Computed values

We ran r2SCAN+rVV10 on the etch step (*O)2SiF2 + PF5(g) → (*O)SiF3 + *OPF4 (PF5 breaking the Si-O back bond; once the site has reacted with 1 HF) on amorphous SiO2 with 4.1 OH per nm² (at the Si that starts bonded to F at 1.57, F at 1.58, O at 1.59 and O at 1.61 Å, whose 1.59 Å bond breaks, 1.45 nm² cell) (remark: one patch of a glass that a learned potential made; one site of one small amorphous model; the surface is metastable, as it has a lower form; charges from the smooth valence density) and found that its Bader charge of the reacting Si atom at the transition state is 3.28 e, its Bader charge of the reacting O atom at the transition state is -1.58 e, its Bader charge of the reacting P atom at the transition state is 3.85 e and its Bader charge of the reacting F atom at the transition state is -0.82 e.
When the gas-phase dissociative ionization e⁻ + InMe3(NHMe2) → InMe2(NHMe2) + CH3⁺ + 2 e⁻ is calculated with r2SCAN-D4//ωB97X-D3(BJ) (remark: not checked against measurements), the thermochemical onset at 0 K is 12.70 eV.
We ran rev-vdW-DF2 on solid Hf(C5H4SiMe3)(C7H7) (C5H4SiMe3 has SMILES C[Si](C)(C)c1cc[cH-]c1, C7H7 has SMILES C1=CC=C[CH-]C=C1) (hypothetical P21/c molecular crystal with 4 formula units in the primitive cell, packing taken from the Zr analog) (remark: this method missed its lab check on differences between like compounds; melting and decomposition are ignored; this method overstates metal-organics' vapor pressures, on average over tenfold; this functional's sublimation energies depend on the pseudopotentials) and found that its log₁₀[p_vap(25 °C)/Pa] is -3.1, its log₁₀[p_vap(75 °C)/Pa] is -0.3, its log₁₀[p_vap(125 °C)/Pa] is 1.9, its log₁₀[p_vap(175 °C)/Pa] is 3.5 and its T_sub at a vapor pressure of 1 Torr is 406 K.
We ran HSE06 on r2SCAN geometries on C1 Si1 (space group F4̄3m) (pure shear stress on the (111) plane in the [11̄0] direction) (remark: on a coarse k-mesh that may miss the band edges) and found that its band-gap energy at the highest point of the r2SCAN stress–strain curve is 0.00 eV.
When an O atom (bonded to 3 Ga at 1.86 to 1.89 Å) in amorphous In-Ga-Zn oxide (In:Ga:Zn = 2:2:1) (defect-free, quenched sample 4) is calculated with LAK on r2SCAN geometries (remark: such values missed their lab check; a learned potential made the glass), the NQCC C_Q for ¹⁷O is 3.72 MHz.
When the aqueous cleavage of the Si-N bond of Si(NH2)2F-NHSiH3 (a cluster model of silicon nitride) by acetic acid (3 further explicit waters, etchant at 1 mol/L, associative path) is calculated with r2SCAN-D4/SMD//B3LYP-D4 (remark: this method missed its lab check; in ωB97M-V/SMD it lies below a neighboring minimum, so is no barrier from that side), the G(TS2) − G(separated reactants) for H transfer at 25 °C is -15.1 kJ/mol and the free energy of the fifth transition state (hydrogen transfer) with respect to the isolated reactants at 25 °C is -24.0 kJ/mol.
When the oxidation of the Ga–As bond in the GaAs cluster model Ga(OH)₂(H₂O)-AsH₂ by H₂O₂ in aqueous solution (alternative path (not the lowest found) via multi-step oxidation, 3 extra explicit waters, 1 M etchant) is calculated with ωB97M-V/C-PCM//B3LYP-D4 (remark: this method missed its lab check; probably too high, as this functional overestimates saddles with a long O-O bond; the metal has fewer neighbors than in many solids, so may react far more easily than its film; the metal may hold too few waters; ωB97M-V's barriers on metals are below measured ones), the ΔG‡ at 25 °C (maximum rise in G from the reactants or any prior minimum) is 125.1 kJ/mol.
We ran r²SCAN on a random bcc Mo0.5Ta0.5 alloy and found that its a-axis lattice parameter is 3.220 Å, its mean nearest-neighbour Mo-Mo distance is 2.763 Å, its average Mo-Ta bond length, d_avg is 2.783 Å and its mean nearest-neighbour Ta-Ta distance is 2.828 Å.
We ran LAK on r2SCAN geometries on Ga-site-doped GaN (P63mc, [Zn]/([Zn]+[Ga]) = 2.78%, N_Zn = 1.2×10²¹ cm⁻³) (regularly spaced neutral dopants, constrained to the pristine r2SCAN cell, no SO coupling) (remark: not checked against measurements) and found that its M_rms·V_cell for dopant scattering of holes (q = 0.61 Å⁻¹, states 0.17 eV from Ev) is 56 eV Å³.
We ran PBEsol on rescaled r2SCAN geometries on an isolated [111] nanowire with a diameter of 0.62 nm, made of N1 Zr1 (space group Fm3̄m) (20 atoms per unit cell, composition Zr₁₀N₁₀) (remark: not checked against measurements) and found that its E − E_bulk per atom at 0 K is 1.374 eV/atom and its surface excess energy based on nominal area at 0 K is 2.88 J m-2.
When an O atom (bonded to 2 In and 1 Zn; 2.98 Å from the defect) at an O vacancy holding one H (charge +1; as H on metal; the missing O was bonded to 3 In; nearest metals In at 2.1 Å, In at 2.2 Å, In at 2.4 Å, In at 3.1 Å and In at 3.2 Å) in amorphous In-Ga-Zn-O (In:Ga:Zn = 4:2:3) is calculated with r²SCAN (remark: such values missed their lab check; a learned potential made the glass), the NQCC C_Q for ¹⁷O is 5.41 MHz and the quadrupolar asymmetry is 0.48.
When amorphous gallium zinc oxide (1:2 Ga:Zn) with one O replaced by N (O site originally coordinated by four Zn atoms at 1.95, 1.97, 2.00 and 2.02 Å) is calculated with HSE (remark: a learned potential made the glass; not checked against measurements, and a related check on crystals missed; one site in one model), the E(1+/1-) - E_VBM is 1.74 eV.
When the 11 O atoms (those within 4 Å of the defect) at interstitial H (charge -1; as H on metal; nearest metals Zn at 1.7 Å, In at 1.8 Å, In at 3.1 Å, Zn at 3.1 Å and In at 3.3 Å) in amorphous indium-zinc oxide (1:1 In:Zn) is calculated with r²SCAN (remark: not checked against measurements; a learned potential made the glass; usually not the lowest form at this charge; includes a lasting rearrangement of the glass; without the cell's charged background, about 0.2 eV higher per unit of positive charge), the mean initial-state O 1s core-level shift (CLS) in binding energy vs. the same atoms without the defect is -0.03 eV.
When V_O defect in the interface region of a-HfO₂ on a-In₃GaZn₂O₈ (2.0 Å into the amorphous In3GaZn2O8 from interface 2, total charge +1, reaction: H in the O vacancy → the vacancy + H on a nearby anion) is calculated with HISS + transition-state theory with a kT/h prefactor (remark: one path at one site in one model; may include a change elsewhere in the stack; not checked against measurements), the decadic logarithm of the forward rate constant in 1/s, corrected for zero-point energy, at 125 °C is -6.8, the decadic logarithm of the forward rate constant in 1/s, corrected for zero-point energy, at 400 °C is 1.5, the log10(k_rev/s⁻¹) with zero-point energy correction at 125 °C is 1.2 and the log10(k_rev/s⁻¹) with zero-point energy correction at 400 °C is 6.2.
We ran ωB97M-V/C-PCM//B3LYP-D4 on Si–N bond cleavage in Si(OH)₃-NH₂ (a silicon nitride cluster model) by OH⁻ with N(CH₃)₄⁺ in aqueous solution (explicit solvation by 3 extra waters, 1 molar etchant in preassociated form, associative channel) (remark: this method missed its lab check; in ωB97M-V/SMD it lies below a neighboring minimum, so is no barrier from that side) and found that its Gibbs free energy of TS3 (H transfer) relative to the separated reactants at 25 °C is -1.2 kJ/mol and its free energy of the Si–N bond-breaking transition state TS4 relative to the isolated reactants at 25 °C is -13.7 kJ/mol.
When the reaction Si-O + NH3 → Si-NH2 + H-O of one molecule with one Si-O bond in BPSG with an atomic ratio B:P:Si = 3:2:14 (modeled as Si₂₈B₆P₄O₇₅) (product structure from scission of a representative 1.61 Å bond in a 139° Si–O–Si bridge, target Si originally bound to 4 O, departing O to 2 Si) is calculated with r2SCAN+rVV10 (remark: the glass is a bond-switching model; other bonds change too), the distance between the attacked Si and the leaving O is 3.77 Å, the d(Si–N) between the attacked atom and the N from the molecule is 1.75 Å, the distance of the transferred hydrogen atom from the molecule's nitrogen atom is 3.39 Å and the d(O_leaving–H_transferred) is 0.98 Å.
When the •Si≡Si3 defect near the Si₂N₂O/Si(001) interface (1.0 Å into the Si from interface 2, total charge +1, reaction: Si-H + H in a bond of the channel → bare Si + H2) is calculated with r²SCAN (remark: one path at one site in one model; the H2 is bound to the site; the reactants have a lower arrangement; only H's modes are counted; the same calculation in HSE06 missed its lab check), the zero-point energy correction to the forward activation energy, with hydrogen is -0.067 eV, the ZPE(TS) − ZPE(initial state), D isotope is -0.048 eV, the zero-point shift of the backward barrier, protium is -0.065 eV, the zero-point contribution to the barrier of the back reaction with deuterium is -0.046 eV, the reaction ZPE change, products minus reactants, with ¹H is -0.003 eV and the ZPE correction to the reaction energy (D) is -0.002 eV.
We ran r2SCAN+rVV10 on polar orthorhombic (Pca21) Hf0.5Zr0.5O2 with Ca on 6.25% of the cation sites and compensating vacancies on 3.12% of the O sites ((001) film at 0% biaxial strain, one quasi-random Hf15Zr15Ca2O62 cell) and found that its O effective coordination number is 3.4 and its average bond distance of O to its bonded neighbors is 2.136 Å.
When the gas-phase dissociation ZnH(NMe2) → Zn(NMe2) + H is calculated with CCSD(T)//ωB97X-D3(BJ) (remark: not checked against measurements), the BDE(0 K) is 3.52 eV.
We ran PBE0-D3(BJ)//ωB97X-D3(BJ) on gaseous RuO2F (name: fluorodioxoruthenium) (remark: not checked against measurements) and found that its vertical electron affinity is 2.73 eV, its EA (adiabatic) is 3.00 eV and its anion VDE is 3.20 eV.
When the bcc Mo(110) / 1 atomic plane of hcp Ru(0001) / bcc Mo(110) junction (listed from the bottom up, matched at 14:15:14 surface cells, strained by up to 1.8%, each crystal's close-packed rows turned from the last one's by 11° then 11°) is calculated with r²SCAN (remark: this method missed its lab check; an idealized interface; a layer is distorted or partly rebuilt), the interfacial adhesion energy between the Ru and the upper Mo is 4.90 J m-2.
We ran RPBE on coherently strained Rh on V(110) (remark: the same calculation in r2SCAN+rVV10 missed its lab check on wetting) and found that its formation energy per atom of monolayer 1 relative to the unstrained bulk metal (negative = wetting) is -0.78 eV, its incremental formation energy per atom of layer 2 vs. unstrained bulk metal is 0.47 eV, its incremental formation energy per atom of layer 3 vs. unstrained bulk metal is 0.19 eV, its change in surface energy on adding the first monolayer, relative to the bulk metal is -1.93 J m-2, its binding energy per atom of the first monolayer relative to free atoms (positive = bound) is 5.76 eV and its energy per film atom to move the first monolayer from on top of the substrate to just below its top layer is 0.52 eV.
We ran r²SCAN on interstitial Cr in MgAl2O4 spinel (space group Fd-3m) (remark: a lower state may be missing) and found that its μ_Cr in the PAW sphere at defect charge state q = +4 is 1.88 μB, its μ_Cr in the PAW sphere at defect charge state q = +3 is 2.61 μB, its μ_Cr in the PAW sphere at defect charge state q = +2 is 3.33 μB, its μ_Cr in the PAW sphere at defect charge state q = +1 is 3.83 μB, its μ_Cr in the PAW sphere at defect charge state q = 0 is 3.10 μB and its μ_Cr in the PAW sphere at defect charge state q = -1 is 2.49 μB.
We ran ωB97M-V//ωB97X-D3(BJ) on the gas-phase dissociation FeCpH(CO)2⁺ → FeCp(CO)2 + H⁺ (remark: not checked against measurements) and found that its ΔE of dissociation at 0 K is 8.67 eV.
When the etch step SOCl2(g) → Cl (on 1 Ti) + SOCl (on 1 O and 1 Ti) (SOCl2 breaking its S-Cl bond) on bare (110) surface of rutile TiO₂ (in-plane supercell area: 1.15 nm2) is calculated with RPBE//r2SCAN+rVV10 (remark: not checked against measurements; sensitive to the slab's thickness), the Ea from the adsorbed state is 0.46 eV, the transition state energy with respect to the separated reactants is 0.74 eV, the Eb,rev is 1.15 eV and the overall activation barrier (maximum energy increase from any state to a subsequent one) is 0.74 eV.
When V_Si near the SiO₂/Si₀.₇₅Ge₀.₂₅(001) interface (Si₀.₇₅Ge₀.₂₅ pseudomorphic to Si) (8.9 Å into Si₀.₇₅Ge₀.₂₅ from interface no. 2, site having 1 Ge and 3 Si atoms as bonding partners) is calculated with HSE (remark: one site in one model; not converged with the cell's size; this method missed its lab check), the effective electron correlation energy, U_eff, of the defect in charge state +1 is 0.21 eV.
When the reactant complex of the gas-phase oxidative addition Ir(acac) + NH3 → IrH(acac)(NH2) (singlet; acac: acetylacetonate) is calculated with PBE0-D3(BJ)//ωB97X-D3(BJ) (remark: not checked against measurements), the H_rel (298 K, separated reactants as zero) is -171.4 kJ/mol.
When the gas-phase reaction SiH2(NHtBu)2 + NH3 → SiH(NH2)(NHtBu)2 + H2 is calculated with r2SCAN-D4//PBE0-D3(BJ), the ΔrH(298 K) is -58.7 kJ/mol.
When the V_Al–H complex in Al1 Rh1 (space group Pm3̄m) is calculated with RPBE on rescaled r2SCAN geometries (remark: not checked against measurements), the log10 of the vacancy concentration per host atom required to trap 50% of the H at 100 °C is -12.5, the log10 of the vacancy concentration per host atom required to trap 50% of the H at 400 °C is -7.3 and the log10 of the vacancy concentration per host atom required to trap 50% of the H at 800 °C is -4.9.
We ran ωB97X-D3(BJ) on gaseous TaO2Br⁺ (doublet, cation of: bromodioxotantalum) and found that its shortest Ta–O bond length (central atom to ligand) is 1.687 Å, its longest centre–ligand distance r_max(Ta–O) is 1.842 Å, its d(Ta–Br) is 2.364 Å, its θ_Br-Ta-O is 108 deg and its angle O-Ta-O is 98 deg.
When In₂O₃ (Ia-3) at a substitutional Sc doping level of 1.9×10²¹/cm³ (6.25% of In positions) (neutral impurity under periodic boundary conditions, site surrounded by 6 O, site-symmetry group 2, cell held at the undoped r2SCAN lattice, without spin-orbit coupling) is calculated with LAK on r2SCAN geometries (remark: not checked against measurements; another form is close in energy, and other methods may prefer it), the EV(doped) − EV(undoped) with the host cores aligned is 0.002 eV, the spectral weight retained by the valence band edge is 92 %, the Sc-projected weight of the valence-band edge is 0.2 %, the CBM shift upon doping, with host-core alignment is 0.185 eV, the remaining spectral weight at the bottom of the conduction band is 96 % and the scandium character of the conduction band edge is 1.2 %.
We ran ωB97X-D3(BJ) on the gas-phase insertion reaction of SiCl₂ with Zn(CH₃)₂ giving Zn(SiCl₂CH₃)(CH₃) and found that its q_Hirshfeld(Zn) in the product is 0.42 e and its q_Hirshfeld(Si) in the product is 0.19 e.